Calculated properties

Formula	Symmetry	Functional	Remark	Result
Sr3Cu2As2F2	R-3m	r2SCAN, with faces that a learned potential relaxed and DFT didn't	-	formation energy of a 5 nm particle, from slabs that a learned potential relaxed and DFT didn't -1.884 eV per atom
Sr3Pb	Pm-3m	GGA-PBE	-	net moment 0.00 μB per atom
zeolitic SiO$_{2}$ (IZA code STF) under 2.2 bar at 310 K	-	PBE-D3(BJ)	-	energy above the quartz form 10.8 kJ/mol per T
defect complex of a threefold-coordinated vacancy and an adjacent titanium impurity in HfO$_{2}$ at Δμ(O) = −3 eV	-	VASP (PBEsol, Makov-Payne)	-	relaxation energy of the first electron 0.955 eV; optical depth of the first electron 2.40 eV; binding energy 0.485 eV
tetragonal TbBi$_{2}$O$_{4}$Cl	P4/mmm, tetragonal	r²SCAN	4f moments left out	net moment 0.00 μB per atom
orthorhombic CsGaH$_{2}$	Pnma, orthorhombic	r²SCAN	-	volume 22.3 Å³ per atom
rhombohedral YOCl(0001)	R-3m, rhombohedral	r2SCAN+D4	-	ionization potential 8.29 eV
KI	Cmcm	r2SCAN+rVV10	-	hole self-trapping energy 0.49 eV; depth of the self-trapped hole's level 1.66 eV; hole hopping barrier 0.22 eV